Computed values

Calculations on the (103) surface of Bi2O2S (I4/mmm) (ending in O over Bi, from the bulk band edges) with hybrid DFT (HSE06) yield an ionization potential of 5.6 eV.
Calculations on a (100)-oriented surface of monoclinic Sr₂Co(PO₄)₂ (P2₁/c, #14) (top layer SrO, then O, from the bulk band edges) with hybrid DFT (HSE06) yield an ionization potential of 6.1 eV.
With DFT (r2SCAN), we obtain for a (100)-oriented surface of orthorhombic BaCu(PO₄)F (P2₁2₁2₁, #19) (top layer O, then O, from the bulk band edges) an ionization potential of 6.3 eV.
Calculations on a (100)-oriented surface of monoclinic Ba₂CaIn₂P₄ (C2/m, #12) (top layer P, then In, from the bulk band edges) with hybrid DFT (HSE06) yield an ionization potential of 5.0 eV.
With r²SCAN+rVV10, we obtain for the (102) surface of Zn3BeTe4 (I-42m) (ending in Te over Zn3BeTe2, from the bulk band edges) an ionization potential of 5.4 eV.
With DFT (r2SCAN), we obtain for the (10-17) surface of SrCaO2 (R-3m) (ending in half a plane of Ca over O, from the bulk band edges) an ionization potential of 3.6 eV.
With r²SCAN+rVV10, we obtain for a (0001)-oriented surface of hexagonal W₃MoSe₈ (P6̄m2, #187) (top layer Se, then W, Se, Se and Mo, from the bulk band edges) an ionization potential of 5.1 eV.
Calculations on a (110)-oriented surface of tetragonal Ba₄HfTi₃O₁₂ (I4mm, #107) (top layer half a layer of O, then Ba₂HfTiO₂, from the bulk band edges) with hybrid DFT (HSE06) yield an ionization potential of 7.6 eV.
Calculations on a (111)-oriented surface of cubic Rb₂NaMoF₆ (Fm3̄m, #225) (top layer half a layer of Na, then RbF₃, from the bulk band edges) with r²SCAN+U yield an ionization potential of 3.9 eV.
Calculations on a (001)-oriented surface of orthorhombic TlF (Pbcm, #57) (top layer TlF, then TlF, from the bulk band edges) with hybrid DFT (HSE06) yield an ionization potential of 6.2 eV.
With hybrid DFT (HSE06), we obtain for the (010) surface of LaCuTeS (P21/c) (ending in La over Te, from the bulk band edges) an ionization potential of 3.5 eV.
Calculations on a (112̄0)-oriented surface of rhombohedral BaSrNF (R3m, #160) (top layer BaSrNF, then BaSrNF, from the bulk band edges) with DFT (r2SCAN) yield an ionization potential of 2.2 eV.
With DFT (r2SCAN), we obtain for a (001)-oriented surface of orthorhombic Ho(TeO₃)Cl (Pnma, #62) (top layer Cl, then O, from the bulk band edges) (remark: 4f levels left out) an ionization potential of 7.2 eV.
Calculations on a (010)-oriented surface of monoclinic MgZn₂Te₃ (Cc, #9) (top layer MgZnTe₂, then ZnTe, from the bulk band edges) with r²SCAN+rVV10 yield an ionization potential of 5.6 eV.
With DFT (r2SCAN), we obtain for a (101̄0)-oriented surface of hexagonal Mg₈ZnN₆ (P6₃/mcm, #193) (top layer Mg₃N₂, then Mg₂ZnN₂, from the bulk band edges) an ionization potential of 4.3 eV.
With hybrid DFT (HSE06), we obtain for a (112̄0)-oriented surface of trigonal CaZn₇O₈ (P3m1, #156) (top layer CaZn₃O₄, then O, from the bulk band edges) an ionization potential of 5.9 eV.
Calculations on a (010)-oriented surface of triclinic Ag₃Cu₃P₂S₈ (P1, #1) (top layer S, then Cu₂S, from the bulk band edges) with hybrid DFT (HSE06) yield an ionization potential of 6.0 eV.
With hybrid DFT (HSE06), we obtain for a (100)-oriented surface of monoclinic C₄H₆ClCuN₁₀ (P2/c, #13) (top layer H, then N, from the bulk band edges) an ionization potential of 5.9 eV.
With DFT (r2SCAN), we obtain for the (116) surface of Sr2NdCu2NbO8 (I4/mcm) (ending in half a plane of O over 2 O, from the bulk band edges) (remark: 4f levels left out) an ionization potential of 5.4 eV.
Calculations on the (001) surface of C22H18CuN10O14S4 (P-1) (ending in H (out of COH) over half a plane of C, H (out of NH), NH, half a plane of C, N (out of ON), H, H (out of OH) and H, from the bulk band edges) with r²SCAN+rVV10 yield an ionization potential of 6.2 eV.
Calculations on a (100)-oriented surface of monoclinic Te₂O₅ (P2₁, #4) (top layer O, then O, from the bulk band edges) with hybrid DFT (HSE06) yield an ionization potential of 9.5 eV.
Calculations on a (110)-oriented surface of orthorhombic CuBSeS (I2₁2₁2₁, #24) (top layer Se, then CuB, from the bulk band edges) with hybrid DFT (HSE06) yield an ionization potential of 5.7 eV.
With r²SCAN+rVV10, we obtain for a (011̄20)-oriented surface of rhombohedral Cd₅Te₄S (R3m, #160) (top layer Cd₅Te₄S, then Cd₅Te₄S, from the bulk band edges) an ionization potential of 5.4 eV.
Calculations on a (001)-oriented surface of triclinic Ba₂MoO₅ (P1, #1) (top layer O, then MoO, from the bulk band edges) with DFT (r2SCAN) yield an ionization potential of 6.0 eV.
Calculations on the (110) surface of HgZn3Se4 (Pmn21) (ending in Se over Zn and Se, from the bulk band edges) with r²SCAN+rVV10 yield an ionization potential of 5.8 eV.
Calculations on a (110)-oriented surface of cubic In₄As₃P (P4̄3m, #215) (top layer In₂AsP, then In₂As₂, from the bulk band edges) with hybrid DFT (HSE06) yield an ionization potential of 5.3 eV.
With r²SCAN+rVV10, we obtain for a (110)-oriented surface of tetragonal MgHgCd₂S₄ (I4̄2m, #121) (top layer Cd₂S₂, then MgHgS₂, from the bulk band edges) an ionization potential of 6.4 eV.
With hybrid DFT (HSE06), we obtain for a (331̄)-oriented surface of monoclinic Zn₃TeSe₂ (Cc, #9) (top layer Zn₂TeSe₂, then Zn, from the bulk band edges) an ionization potential of 6.0 eV.
With hybrid DFT (HSE06), we obtain for a (010)-oriented surface of orthorhombic Ti₃O₃N₂ (Cmcm, #63) (top layer 2 O, then 2 Ti, from the bulk band edges) an ionization potential of 7.2 eV.
With DFT (r2SCAN), we obtain for a (131)-oriented surface of triclinic GeSi₁₅ (P1̄, #2) (top layer GeSi₁₅, then GeSi₁₅, from the bulk band edges) an ionization potential of 5.1 eV.
Calculations on a (001)-oriented surface of tetragonal MgHgZn₂Se₄ (I4̄2m, #121) (top layer half a layer of Zn, then 2 Se, from the bulk band edges) with hybrid DFT (HSE06) yield an ionization potential of 6.1 eV.
Calculations on a (111)-oriented surface of cubic Ti₆Ga₂O (Fm3̄m, #225) (top layer Ti₃Ga, then Ti₃Ga, from the bulk band edges) with DFT (r2SCAN) yield an ionization potential of 4.5 eV.